Calculated properties

Q: What does DFT-r2SCAN give for B2Hf2Ru5Zr (P4/mbm, No. 127)?
A: The Hf-site V_zz is 5.90 ×10²¹ V/m², the EFG asymmetry (Hf) is 0.50, the Hf NQCC (absolute value) is 481 MHz, the highest zero-field quadrupole resonance frequency of the Hf nuclei is 100 MHz, the Zr-site V_zz is -0.22 ×10²¹ V/m² and the EFG asymmetry (Zr) is 0.00.

Task: estimate the DFT-r2SCAN result for GaNb6Sn (Amm2, No. 38).
Answer: Ga-site V_zz 1.77 ×10²¹ V/m², EFG asymmetry (Ga) 0.05, Ga NQCC (absolute value) 7.32 MHz, highest zero-field quadrupole resonance frequency of the Ga nuclei 3.66 MHz, Sn-site V_zz -0.99 ×10²¹ V/m² and EFG asymmetry (Sn) 0.56

Q: What does DFT-r2SCAN give for SrMg2Pd2Sn2 (R-3m)?
A: The Sn-site V_zz is -4.87 ×10²¹ V/m² and the EFG asymmetry (Sn) is 0.00.

Q: What does r2SCAN+rVV10 give for C16H28N10NiO10 (P-1)?
A: The Ni-site V_zz is -4.44 ×10²¹ V/m², the EFG asymmetry (Ni) is 0.29, the Ni NQCC (absolute value) is 17.4 MHz and the highest zero-field quadrupole resonance frequency of the Ni nuclei is 8.81 MHz.